compound & system & method & atomic charge of Co from Bader analysis [e] & summed ligand Bader charge [e] & outward displacement of the Co atom [Å] & shortest cobalt–surface bond length [Å] & residual coordination number of the Co atom to the surface \\
\hline
Co(0001) (one adatom) & added Co atom (originally bonded to 3 Co) carrying 2 CO, 1.31 nm² surface cell & r2SCAN+rVV10 & 0.73 & -1.63 & 0.21 & 2.32 & 4 \\